First-principles data

According to r2SCAN meta-GGA, ScMoN<sub>3</sub> (C2/m) has an average volume per atom of 12.8 Å^3/atom.
At the r2SCAN meta-GGA level, a (010)-oriented CrS surface (P6<sub>3</sub>/mmc) shows a surface energy γ of 0.55 J/m^2.
At the r2SCAN+rVV10 level, SnP<sub>2</sub>S<sub>7</sub> (P2/c) shows an average volume per atom of 24.9 Å^3/atom.
At the r2SCAN+U level, Ni2InAlO5 (C2/m) shows a calculated direct gap E<sub>g</sub>^dir of 2.46 eV.